First-principles data

- HgCd4SeTe4 (space group I-4): DFT-r2SCAN hole mass (harmonic mean over directions) 0.175 m_e
- GaLiC (space group F-43m): DFT-r2SCAN hole mass (harmonic mean over directions) 0.277 m_e
- TiMg2GeO6 (space group R3): DFT-r2SCAN hole mass (harmonic mean over directions) 1.578 m_e, shear modulus (Hill average) 98.67 GPa, Young's modulus (Hill average) 251.4 GPa, highest zone-centre vibration of the computed cell 710.6 cm⁻¹, energy of mixing from MgTiO3 and MgGeO3 in the R-3 structure 24.66 meV/atom, Poisson's ratio (Hill average) 0.274
- MgCd2ZnSe4 (space group R3m): DFT-PBEsol hole mass (harmonic mean over directions) 0.244 m_e, shear modulus (Hill average) 17.10 GPa, Young's modulus (Hill average) 46.30 GPa, elastic constant C11 79.63 GPa, elastic constant C12 40.50 GPa
- SnLi2GeSe3S (space group Cm): mBJ hole mass (harmonic mean over directions) 0.609 m_e
- SrBaH3Cl (space group C2/m): GLLB-SC (remark: doubtful) hole mass (harmonic mean over directions) 0.558 m_e
- Au2BaSiSe4 (space group I222): TM hole mass (harmonic mean over directions) 0.481 m_e
- BaSrBiF (space group P4/nmm): r²SCAN+D3(BJ) hole mass (harmonic mean over directions) 0.675 m_e
- Ba2AgAuO4 (space group C2/m): MS0 hole mass (harmonic mean over directions) 1.211 m_e
- MgInAlO4 (space group R3m): DFT-PBEsol hole mass (harmonic mean over directions) 2.544 m_e, shear modulus (Hill average) 66.99 GPa, Young's modulus (Hill average) 177.2 GPa, elastic constant C11 255.7 GPa, elastic constant C12 133.1 GPa
- Ca2S5O (space group C2): DFT-PBEsol hole mass (harmonic mean over directions) 0.616 m_e, highest zone-centre vibration of the computed cell 645.3 cm⁻¹
- Ti2Pt2InSb (space group I-42d): r²SCAN+SOC hole mass (harmonic mean over directions) 0.750 m_e